DFT results

Q: What does r2SCAN meta-GGA give for a titanium substitutional on zirconium (Ti_{Zr}) (site 2 of 2) in Zr2HfSc in Pnma (1 of 16 replaced)?
A: The lattice parameter a is 5.617 Å, the b-axis lattice constant is 5.067 Å, the cell length c is 12.99 Å, the ⟨d⟩ from the doped site to its 12 NNs is 3.166 Å and the relative variation of the volume per atom is -0.838 %.

Q: What does r2SCAN meta-GGA give for ScGaAlN3 in P63mc?
A: The lattice parameter a is 3.257 Å and the cell length c is 15.74 Å.

Task: estimate the r2SCAN meta-GGA result for Ga3Pd4Ca2Sb in P-4m2.
Answer: lattice parameter a 4.385 Å and cell length c 10.27 Å

Task: estimate the HSE06 hybrid DFT result for KAs2 in C2/m.
Answer: lattice parameter a 13.17 Å, b-axis lattice constant 3.646 Å, cell length c 9.017 Å, density ρ 3.540 g/cm^3, average nearest-neighbor distance 2.797 Å and angle β between the conventional lattice vectors a and c 125.1 degrees

Q: What does r2SCAN meta-GGA give for a rhenium substitutional on scandium (Re_{Sc}) in rock-salt scandium nitride (1 of 16 replaced)?
A: The lattice parameter a is 4.473 Å, the ⟨d⟩ from the doped site to its 6 NNs is 2.193 Å and the relative variation of the volume per atom is -1.642 %.

Task: estimate the r2SCAN meta-GGA result for a sulfur substitutional on phosphorus (S_{P}) in AuRbCsP in P2_1/m (1 of 8 replaced).
Answer: lattice parameter a 6.380 Å, b-axis lattice constant 6.447 Å, cell length c 6.752 Å, ⟨d⟩ from the doped site to its 2 NNs 2.546 Å and relative variation of the volume per atom -1.287 %

Task: estimate the r2SCAN meta-GGA result for a tellurium substitutional on chlorine (Te_{Cl}) in La2CN3Cl in Cmmm (1 of 4 replaced).
Answer: lattice parameter a 9.641 Å, b-axis lattice constant 13.58 Å, cell length c 3.977 Å, ⟨d⟩ from the doped site to its 22 NNs 3.645 Å and relative variation of the volume per atom 1.857 %

Q: What does r2SCAN meta-GGA give for MgCd4S3Te2 in I-4m2?
A: The lattice parameter a is 4.364 Å and the cell length c is 30.15 Å.

Q: What does HSE06 hybrid DFT give for a gold substitutional on tantalum (Au_{Ta}) in fergusonite lutetium tantalate in C2/c (1 of 4 replaced)?
A: The lattice parameter a is 6.846 Å, the b-axis lattice constant is 10.80 Å, the cell length c is 5.021 Å, the ⟨d⟩ from the doped site to its 4 NNs is 1.975 Å and the relative variation of the volume per atom is 0.260 %.

Task: estimate the r2SCAN meta-GGA result for a germanium substitutional on aluminum (Ge_{Al}) in ordered CuIn0.5Al0.5O2 in Imm2 (1 of 4 replaced).
Answer: lattice parameter a 3.070 Å, b-axis lattice constant 22.91 Å, cell length c 5.460 Å, ⟨d⟩ from the doped site to its 6 NNs 1.970 Å and relative variation of the volume per atom 2.040 %

Task: estimate the r2SCAN meta-GGA result for ScGe2 (scandium digermanide) in Cmcm.
Answer: lattice parameter a 3.872 Å, b-axis lattice constant 15.05 Å and cell length c 3.785 Å

Q: What does r2SCAN meta-GGA give for a molybdenum substitutional on tungsten (Mo_{W}) (next to 8 W) in W3Ta in P4/mmm (1 of 24 replaced)?
A: The lattice parameter a is 4.517 Å, the cell length c is 3.195 Å, the ⟨d⟩ from the doped site to its 8 NNs is 2.765 Å and the relative variation of the volume per atom is -0.043 %.

Q: What does r2SCAN meta-GGA give for Zn substituting for Au (next to 6 Au and 6 Cu) in Au7Cu2 in P-31m (1 in 21)?
A: The lattice parameter a is 5.027 Å, the cell length c is 6.701 Å, the ⟨d⟩ from the doped site to its 12 NNs is 2.823 Å and the relative variation of the volume per atom is -0.546 %.

Q: What does r2SCAN meta-GGA give for YNi2Ga in R-3m?
A: The lattice parameter a is 4.107 Å, the cell length c is 13.59 Å, the density ρ is 6.925 g/cm^3, the average nearest-neighbor distance is 2.489 Å and the minimum atomic pair distance r_min is 2.413 Å.

Q: What does r2SCAN meta-GGA give for Sc substituting for Mo in A15 Mo3Pt in Pm-3n (1 in 24)?
A: The lattice parameter a is 4.998 Å, the ⟨d⟩ from the doped site to its 14 NNs is 2.930 Å and the relative variation of the volume per atom is 0.776 %.

Q: What does r2SCAN+D3(BJ) give for Y substituting for Hf in Hf2TiSe4Te2 in C2/m (1 in 6)?
A: The lattice parameter a is 14.70 Å, the b-axis lattice constant is 3.763 Å, the cell length c is 9.035 Å, the ⟨d⟩ from the doped site to its 6 NNs is 2.893 Å and the relative variation of the volume per atom is 1.370 %.

Q: What does r2SCAN meta-GGA give for an arsenic substitutional on selenium (As_{Se}) in In2CuS2Se2 in C2 (1 of 10 replaced)?
A: The lattice parameter a is 7.512 Å, the b-axis lattice constant is 11.79 Å, the cell length c is 5.429 Å and the relative variation of the volume per atom is -0.640 %.

Q: What does r2SCAN meta-GGA give for a gold substitutional on palladium (Au_{Pd}) in Ga5Pd in I4/mcm (1 of 4 replaced)?
A: The lattice parameter a is 6.456 Å, the cell length c is 9.987 Å, the ⟨d⟩ from the doped site to its 10 NNs is 2.726 Å and the relative variation of the volume per atom is 1.595 %.

Task: estimate the HSE06 hybrid DFT result for Rb2PdF3Cl in Amm2.
Answer: lattice parameter a 3.867 Å, b-axis lattice constant 10.01 Å, cell length c 8.509 Å, density ρ 3.727 g/cm^3, average nearest-neighbor distance 2.280 Å and minimum atomic pair distance r_min 1.965 Å

Q: What does GGA-PBEsol give for a zirconium substitutional on mercury (Zr_{Hg}) in cinnabar-type mercury selenide (1 of 12 replaced)?
A: The lattice parameter a is 4.140 Å, the cell length c is 9.996 Å, the ⟨d⟩ from the doped site to its 2 NNs is 2.605 Å and the relative variation of the volume per atom is 0.564 %.

Task: estimate the HSE06 hybrid DFT result for a nitrogen substitutional on oxygen (N_{O}) (site 1 of 3) in HfAsO4F in C2/m (1 of 16 replaced).
Answer: lattice parameter a 8.801 Å, b-axis lattice constant 6.674 Å, cell length c 6.475 Å, average distance from the dopant site to its nearest neighbor 1.714 Å and relative variation of the volume per atom 0.714 %

Task: estimate the r2SCAN meta-GGA result for Al2CdS3Se in P1.
Answer: lattice parameter a 5.624 Å, b-axis lattice constant 5.687 Å and cell length c 6.468 Å

Q: What does r2SCAN meta-GGA give for Ti2Nb3N5 in C2/m?
A: The lattice parameter a is 9.658 Å, the b-axis lattice constant is 4.327 Å, the cell length c is 6.881 Å, the density ρ is 7.205 g/cm^3, the average nearest-neighbor distance is 2.132 Å and the angle β between the conventional lattice vectors a and c is 134.6 degrees.

Q: What does r2SCAN+D3(BJ) give for an antimony substitutional on tin (Sb_{Sn}) in ZrSnBr6 in C2/m (1 of 4 replaced)?
A: The lattice parameter a is 7.049 Å, the b-axis lattice constant is 11.52 Å, the cell length c is 6.961 Å, the ⟨d⟩ from the doped site to its 6 NNs is 2.988 Å and the relative variation of the volume per atom is 1.329 %.